DFT results

compound, space group, theory, result
Zr3Fe2Co, Cmmm, DFT-r2SCAN, real part of the dielectric constant at a wavelength of 633 nm 5.6; imaginary relative permittivity (2nk) at 633 nm 22
MgAl2Si6O16, P1, DFT-r2SCAN, Al 3p orbital occupancy per atom 0.7; occupied Al 3p band centre relative to the VBM -3.39 eV; Si 3p orbital occupancy per atom 0.9; occupied Si 3p band centre relative to the VBM -4.57 eV; O 2p orbital occupancy per atom 5.2; occupied O 2p band centre relative to the VBM -2.74 eV
V3Mo, "Fm-3m, No. 225", DFT-r2SCAN, E_f -0.07 eV per atom
NaLi2CoH6, "P-3m1, No. 164", DFT-HSE06, computed minimum vertical gap between the valence and conduction bands 4.32 eV; computed fundamental gap including spin–orbit effects 4.15 eV
Ba2IrPdZn6, Fm-3m, DFT-r2SCAN, DOS at the Fermi level 0.22 per eV per atom
Hf4MoPd3, P4/mmm, DFT-r2SCAN, minimum hafnium–molybdenum bond distance d_min 2.82 Å; minimum hafnium–palladium bond distance d_min 2.86 Å
TaFe2B2, "I4/mmm, No. 139", DFT-r2SCAN, magnetic moment at the Fe site 2.16 μB; magnetic moment at the B site -0.04 μB
Y2CoPt3Al4, "P-4m2, No. 115", DFT-r2SCAN, bulk resistivity times mean free path along the axis where the product is largest 30.8 ×10⁻¹⁶ Ω m²
K4PtP2S8, "P-1, No. 2", r²SCAN+rVV10, CBM effective mass 1.80 m_0
SrPtGe2, "Cmcm, No. 63", DFT-r2SCAN, lightness (L*) 72; CIELAB a* 3; CIELAB yellow-blue coordinate b* 1; CIELAB chroma C* 3
La4Mg3Sn, R-3m, DFT-r2SCAN, V/N 31.3 A^3/atom
Ba3LaNb3O12, "R3m, No. 160", DFT-r2SCAN, in-plane (ab) electron effective mass 1.4 m_0; electron m* (∥ c) 23 m_0